Simulation summary

HfZrO4 (Pc), C on O's site next to Sr on Hf's site, polar orthorhombic phase, Hf and Zr in alternate (001) planes, charge -1, at a 3-fold site of O, C1 symmetry by r²SCAN → C–O bond length at the defect 1.466 angstrom, total spin magnetic moment 1 Bohr magnetons
CF2 adsorbed on bare Ag(111), coverage 0.87 per nm², intact by r2SCAN+rVV10 → shortest C(adsorbate)-Ag(surface) bond length 2.25 angstrom, maximum adsorption-induced C–F bond length change 0.031 angstrom
otherwise clean GaAs(111)A-(2×2), reaction AsH2C(CH3)3(g) + Cl* → AsHC(CH3)3* + HCl(g) (exchange with a surface group; the molecule's H atom bonds to the surface group's Cl atom, and the rest of the molecule stays on the surface) at a surface Ga atom, a neighbouring As bears H, 1.66 nm² cell by ωB97M-V//r2SCAN+rVV10 (remark: not checked against measurements) → adsorption energy before reaction, E(adsorbed) − E(separated) -1.01 eV, reaction energy after desorption of the gaseous product, relative to the separated reactants 1.00 eV, pre-desorption reaction energy, from separated reactants to adsorbed products 0.76 eV, energy required to desorb the gaseous product 0.24 eV
pristine In₀.₅Ga₀.₅As(110), F atom (bonded to C; one of 6 alike) of intact adsorbed hexafluoroacetylacetone (enol), coverage 0.69 per nm² by HSE06 ΔSCF on r2SCAN+rVV10 geometries (remark: its lab check passed, but had no case like this; the alloy is an ordered stand-in) → F 1s core ionization energy (relative to the vacuum level of the surface with no adsorbate, calibrated using one experimental peak) 692.60 eV